With DFT-r2SCAN, we obtain for the (110) face of orthorhombic SnTiS2Se2 in Imm2 (film thickness 15.3 Å) an EA of 5.59 eV. Calculations on the (010) surface of InGa2PSb2 in Cm (4.2 Å film) with DFT-r2SCAN yield an EA of 3.73 eV. Calculations on a (11-20) thin film of barium hexafluoronickelate(IV) (ca. 11 Å thick) with DFT-PBEsol yield an EA of 7.24 eV. With DFT-PBEsol, we obtain for the (010) face of monoclinic barium metavanadate in C2/m (film thickness 3.7 Å) an EA of 4.26 eV. Calculations on the (010) face of orthorhombic Al2GaIn2As5 in Imm2 (film thickness 8.3 Å) with DFT-r2SCAN yield an EA of 3.96 eV. With DFT-r2SCAN, we obtain for the (11-20) face of trigonal NiMg2O3 in P-3m1 (film thickness 7.5 Å) an EA of 3.47 eV. With HSEsol, we obtain for the (110) face of cubic cesium zirconium chloride in Fm-3m (film thickness 14.6 Å) an EA of 3.16 eV. Calculations on the (010) face of monoclinic Zn3HgSSe3 in Cm (film thickness 4.0 Å) with DFT-PBEsol yield an EA of 3.72 eV.